Simulation summary

compound & symmetry & system & functional & dNN(Ir–O) at q = +3 [angstrom] & Δr(Ir) from the lattice site, q = +3 [angstrom] & dNN(Ir–O) at q = +2 [angstrom] & Δr(Ir) from the lattice site, q = +2 [angstrom] & dNN(Ir–O) at q = +1 [angstrom] & Δr(Ir) from the lattice site, q = +1 [angstrom] \\
\hline
ZnInGaO4 (indium gallium zinc oxide) & R3m, #160 & point defect Ir_{Zn} & r2SCAN & 1.86 & 0.18 & 1.94 & 0.23 & 2.03 & 0.21 \\